Simulation summary

Pr2PtZn [Fm-3m] | r²SCAN | elastic shear modulus: 24 GPa | E-modulus: 65 GPa
tetragonal ZrIn3 [No. 139] | r²SCAN | elastic shear modulus: 50 GPa | E-modulus: 126 GPa
monoclinic MoPt5 [No. 12] | r²SCAN | elastic shear modulus: 101 GPa | E-modulus: 271 GPa
orthorhombic ScCoSn [No. 62] | r²SCAN | elastic shear modulus: 52 GPa | E-modulus: 130 GPa
SrAu4Cd2 [I4/mmm] | r²SCAN | elastic shear modulus: 24 GPa | E-modulus: 67 GPa
orthorhombic K2ZnGe2O6 [No. 20] | r²SCAN | elastic shear modulus: 23 GPa | E-modulus: 60 GPa
Mg2CdTeSe2 [Imm2] | r2SCAN+rVV10 | elastic shear modulus: 15 GPa | E-modulus: 41 GPa
TiPtSi [Pnma] | r²SCAN | elastic shear modulus: 105 GPa | E-modulus: 268 GPa